compound	symmetry	functional	CBM effective mass [m_0]
SrGeO3 (strontium germanate)	R32	LDA	0.33